First-principles data

formula	case	method	remark	Si 2p3/2 BE (vs. E_vac of the adsorbate-free surface, one-point calibration to experiment) [eV]	XPS chemical shift of Si 2p3/2 from the substrate component [eV]
clean Si(100)-p(2×2) surface with asymmetric dimers	surface Si atom (bonded to 3 Si, and to C of the adsorbate; 0.2 Å below the adsorbate-free surface's top heavy atom) beside reacted AlEt3 (split into C4H10Al (on Si) and C2H5 (on Si)), adsorbate coverage of 0.85 per nm²	PBEsol ΔSCF on r²SCAN+rVV10 geometries	its lab check passed, but had no case like this; other products may be lower	104.46	0.12